Calculated properties

| Crystal | Case | Method | Remark | Result |
|---|---|---|---|---|
| SiH(NMe2)3 adsorbed on TiN(111), with a full layer of O in the places of the next N | 1.08 intact molecules per nm² | r2SCAN+rVV10 | an idealized termination; at best metastable, as a reacted form is lower in r2SCAN+rVV10; a bond of the surface opens | shortest bond from adsorbate N to surface Ti 2.26 Å; largest change in Si-N bond length on adsorption 0.054 Å; largest change in C-N bond length on adsorption 0.040 Å; largest change in C-H bond length on adsorption -0.013 Å |
| NF3 adsorbate on a clean TiSi2(001) substrate (C54 phase) | 0.64 intact molecules per nm² | r2SCAN+rVV10 | the thin slab distorts; the surface is metastable, as it has a lower form; at best metastable, as a reacted form is lower in r2SCAN+rVV10 | shortest bond from adsorbate N to surface Ti 2.37 Å; largest change in F-N bond length on adsorption 0.015 Å |